DFT results

Calculations on Cr1 V5 (Cmmm, no. 65) with r2SCAN + SOC yield a MAE density of 0.050 MJ/m³, a MCA energy of 0.012 meV per magnetic atom, an anisotropy field Ba of 0.62 T, a magnetic hardness parameter √(K/(μ₀M_s²)) of 1.23 and a theoretical maximum energy product of 8 kJ/m³.